Calculated properties

Mg substitutionals on Ti sites at the (113) TB in C54 TiSi2, solute coverage 1.4 nm⁻², axes a < b < c by RPBE (remark: not checked against measurements) => segregation energy from the same sort of site in bulk TiSi2 (negative if bound) (most stable site) -1.24 eV